Computed values

* Ag2CdSnTe4 (I-42m), electrons: r2SCAN + spin-orbit coupling (remark: The undoped crystal's own electrons and holes change the coefficient by 10 μV/K or more up to 10¹⁸ per cm³ at 300 K, up to 10¹⁹ at 600 K and up to 10¹⁹ at 900 K, and the second set's often at heavier doping and lower temperature too. Those values hang on the gap, and on giving electrons and holes the same relaxation time. r2SCAN usually makes a gap too narrow. HSE06 gives these bands a gap of 0.38 eV) thermopower at room temperature for a doping level of 1e+18 cm⁻³ -103 μV/K, thermopower at room temperature for a doping level of 1e+19 cm⁻³ -107 μV/K, thermopower at room temperature for a doping level of 1e+20 cm⁻³ -60 μV/K
* ScSr<sub>2</sub>O<sub>3</sub>F (P4/nmm), conduction-band electrons: HSE06 + spin-orbit coupling thermopower at room temperature for a doping level of 1e+18 cm⁻³ -395 μV/K, thermopower at room temperature for a doping level of 1e+19 cm⁻³ -205 μV/K, thermopower at room temperature for a doping level of 1e+20 cm⁻³ -67 μV/K